Relaxed structures from a DFT study of these cases:
- an N vacancy with added O near the interface of SiO2 on GaN(1-100)
- an N vacancy near the interface of SiO2 on GaN(1-100)

They can include metastable forms and reference structures, such as a clean host or a free molecule. Learned potentials proposed many of the starting structures, and made any amorphous part.

A periodic cell (Ga80H4N79O71Si35, net moment 1 μB), relaxed in HSE06:
269
Lattice="12.7344 0 0 0 10.3688 0 -0.7418 0.9081 25.2844" pbc="T T T"
N 10.9 4.699 0.428
Ga 10.914 2.725 0.596
N 4.582 4.836 0.629
Ga 1.402 8.044 0.607
N 10.861 9.886 0.645
N 1.472 10.035 0.602
Ga 1.413 2.794 0.686
N 7.721 4.61 0.701
N 1.403 4.746 0.672
Ga 10.942 7.932 0.651
Ga 7.749 8.016 0.69
Ga 4.603 2.879 0.802
Ga 4.56 8.055 0.8
N 4.631 10.011 0.825
Ga 7.741 2.696 0.939
N 7.707 9.985 0.901
Ga 12.529 0.237 1.495
Ga 9.345 5.362 1.547
Ga 12.492 5.423 1.474
N 12.521 2.187 1.574
Ga 6.179 5.426 1.649
Ga 2.977 5.48 1.593
N 9.351 7.311 1.624
N 12.558 7.376 1.587
Ga 9.356 0.211 1.718
Ga 2.996 0.282 1.688
N 2.991 2.233 1.682
N 9.413 2.155 1.724
N 2.93 7.421 1.67
N 6.171 7.369 1.678
Ga 6.158 0.267 1.83
N 6.123 2.206 1.83
Ga 12.521 2.824 3.413
N 2.982 4.812 3.433
N 9.358 4.775 3.418
N 12.515 4.787 3.35
Ga 12.541 8.008 3.421
N 12.538 9.973 3.372
Ga 9.382 2.822 3.518
Ga 2.978 2.856 3.5
N 6.166 4.803 3.49
Ga 2.954 8.026 3.497
Ga 6.175 8.001 3.513
Ga 9.361 7.971 3.461
N 9.363 9.93 3.519
N 2.978 9.984 3.495
Ga 6.162 2.854 3.602
N 6.163 9.95 3.603
Ga 1.363 5.431 4.337
Ga 10.955 5.42 4.345
Ga 7.783 0.229 4.448
Ga 10.973 0.224 4.375
Ga 1.363 0.251 4.365
Ga 4.554 0.251 4.446
N 1.367 2.208 4.375
N 7.787 2.189 4.445
N 10.972 2.182 4.407
Ga 4.56 5.444 4.396
Ga 7.78 5.423 4.389
N 1.366 7.383 4.405
N 4.558 7.389 4.407
N 7.776 7.368 4.418
N 10.966 7.37 4.383
N 4.55 2.206 4.451
Ga 1.374 2.841 6.213
Ga 10.952 2.831 6.232
N 1.374 4.797 6.19
N 4.574 4.8 6.234
N 7.775 4.789 6.231
N 10.947 4.788 6.197
Ga 1.382 8.02 6.24
Ga 4.572 8.023 6.243
Ga 10.964 8.011 6.226
N 1.379 9.977 6.205
N 10.961 9.965 6.216
Ga 4.567 2.847 6.266
Ga 7.78 2.834 6.267
Ga 7.775 8.012 6.255
N 4.564 9.974 6.26
N 7.775 9.964 6.27
N -0.204 2.195 7.149
N 2.964 2.204 7.135
Ga -0.207 5.431 7.143
Ga 2.965 5.438 7.13
Ga 6.178 5.432 7.149
Ga -0.196 10.607 7.147
Ga 2.965 10.619 7.141
N 6.176 2.202 7.159
N 9.37 2.195 7.181
Ga 9.37 5.422 7.154
N -0.195 7.383 7.19
N 2.981 7.388 7.157
N 6.166 7.383 7.162
N 9.38 7.375 7.162
Ga 6.165 10.612 7.151
Ga 9.377 10.606 7.154
Ga -0.214 2.841 8.973
Ga 2.977 2.848 8.957
Ga 6.178 2.849 8.986
Ga 9.356 2.835 9.019
N -0.215 4.796 8.988
N 2.967 4.801 8.966
N 6.183 4.802 8.991
N 9.365 4.787 8.998
Ga -0.165 8.019 9.043
Ga 2.998 8.037 8.999
Ga 6.163 8.022 9.002
Ga 9.383 8.016 8.993
N -0.194 9.97 8.981
N 2.978 9.984 8.964
N 6.161 9.972 8.971
N 9.368 9.971 8.988
N 1.383 2.198 9.846
N 4.58 2.196 9.859
N 7.753 2.219 9.947
N 10.947 2.195 9.939
Ga 7.78 5.412 9.938
Ga 1.379 5.463 9.899
Ga 4.567 5.452 9.871
N 7.781 7.366 9.874
Ga 1.4 10.605 9.9
Ga 4.566 10.604 9.891
Ga 7.748 10.63 9.864
Ga 10.962 10.603 9.905
Ga 10.941 5.404 9.957
N 1.447 7.401 9.956
N 4.569 7.403 9.968
N 10.971 7.362 9.978
Ga 1.385 2.862 11.634
Ga 4.565 2.863 11.656
N 1.343 4.846 11.727
N 4.558 4.816 11.675
Ga 7.764 8.045 11.662
N 10.953 9.937 11.729
N 1.429 9.98 11.716
N 4.55 9.971 11.706
N 7.723 9.988 11.66
Ga 7.723 2.847 11.808
Ga 10.951 2.828 11.778
N 7.793 4.79 11.801
N 10.896 4.781 11.809
Ga 4.594 8.036 11.841
Ga 10.896 8.003 11.794
Ga 1.475 8.041 11.895
N 2.967 2.244 12.512
N -0.15 2.106 12.611
N 9.344 2.149 12.633
Ga 6.144 5.39 12.647
N 6.251 7.341 12.622
Ga 9.321 10.59 12.578
N 6.103 2.156 12.718
Ga 2.981 5.438 12.663
N 9.289 7.449 12.711
Ga -0.173 10.485 12.677
Ga 2.988 10.631 12.701
Ga 6.139 10.561 12.655
Ga -0.236 5.279 12.783
Ga 9.339 5.459 12.834
N 3.175 7.372 13.114
O 12.031 7.088 13.215
H 9.369 2.408 13.619
Si 2.909 2.868 14.155
O 5.994 4.424 14.175
O 2.862 4.45 14.152
O -0.238 9.444 14.193
O 6.053 9.548 14.17
O 9.092 9.827 14.181
H 2.905 10.284 14.179
Si 0.06 2.688 14.251
Si 5.772 2.854 14.323
O -0.202 4.262 14.279
Si 6.337 7.981 14.266
Si 9.144 8.239 14.314
O 9.452 5.09 14.616
Si 11.985 8.004 14.642
O 1.541 2.265 14.779
O 4.29 2.371 14.812
Si 3.64 7.489 14.886
O 7.773 7.644 14.937
O 5.211 7.078 14.982
O 11.707 1.817 15.064
O 10.454 7.886 15.159
O 6.693 2.189 15.434
O 3.689 8.923 15.685
O 2.823 6.471 15.838
O 0.043 7.295 15.834
Si 9.37 4.707 16.172
O 10.349 3.466 16.492
Si 11.357 2.247 16.578
O 7.904 4.165 16.555
Si 7.266 2.728 16.84
O 8.221 1.492 17.175
O -0.011 2.726 17.276
O 9.709 5.814 17.297
Si 3.901 9.159 17.289
O 10.755 1 17.398
Si 0.086 7.561 17.442
Si 2.784 6.412 17.47
O 0.425 9.137 17.57
O 2.804 10.293 17.659
O 1.252 6.568 17.961
O 3.627 7.704 17.962
O 5.289 9.617 18.009
O 6.274 2.976 18.071
O 3.422 5.088 18.136
Si 9.351 1.069 18.202
O 11.494 7.308 18.303
Si 1.447 9.98 18.481
Si 10.132 6.526 18.674
Si 0.427 2.5 18.811
O 9.02 10.016 18.808
O 0.802 0.957 19.044
O 1.651 3.451 19.094
O 8.929 7.494 19.144
O 9.439 2.233 19.323
Si 3.1 4.033 19.332
O 4.151 2.824 19.411
Si 5.734 2.567 19.527
Si 5.632 9.852 19.602
O 1.842 9.01 19.684
O 6.046 1.024 19.828
O 11.969 2.929 19.791
Si 8.551 8.889 19.844
O 10.438 5.595 19.981
O 6.938 8.984 20.054
Si 10.607 2.38 20.436
O 4.313 9.582 20.524
O 6.397 3.41 20.748
O 3.102 4.709 20.79
Si 2.924 8.79 20.842
O 3.338 7.254 20.927
O 10.896 0.893 20.956
O 8.169 5.311 21.182
O 5.477 5.804 21.219
O 9.429 9.083 21.21
Si 9.765 5.055 21.356
O 10.089 3.472 21.498
Si 3.881 5.892 21.524
Si 6.689 4.777 21.551
O 12.063 8.981 21.785
Si 10.714 9.897 21.794
O 2.065 9.162 22.146
O 10.353 5.73 22.739
Si 0.587 9.291 22.794
O 3.495 5.791 23.104
O 0.318 10.875 23.123
O 6.691 4.679 23.175
O 10.526 10.415 23.307
O 2.636 0.896 23.849
O 8.22 11.044 23.827
O 5.436 11.075 23.89
O 8.278 6.596 23.953
Si 9.882 6.453 24.119
O 5.638 6.821 24.137
O 0.56 8.432 24.156
Si 9.752 1.03 24.287
Si 1.103 1.29 24.264
Si 6.904 5.853 24.256
O 10.101 2.591 24.371
O 0.795 2.85 24.369
Si 4.047 6.619 24.366
O 10.447 7.911 24.377
Si 6.869 1.17 24.545
Si 4.039 1.303 24.502
O 4.085 2.895 24.547
O 3.484 8.095 24.521
H 7.057 8.731 24.46
O 6.963 2.74 24.662
H 0.692 5.992 24.992
